Simulation summary

[LAK with a full core hole on r2SCAN geometries] glassy InGaZnO₄, O atom (neighbours Ga at 1.84 Å (which has 4 O), Zn at 1.93 Å (4 O), Zn at 2.05 Å (4 O); 2.95 Å from the defect) at an O vacancy (charge 0; the missing O was bonded to 1 Ga and 3 Zn; nearest metals Zn at 1.7 Å, Zn at 1.8 Å, Ga at 1.8 Å, Zn at 2.6 Å and In at 3.4 Å) (remark: such values missed their lab check; a learned potential made the glass): shift in the O K-edge absorption threshold with respect to the same atom without the defect = -0.13 eV, shift in the center of gravity of the O K-edge absorption relative to the same atom without the defect = 0.05 eV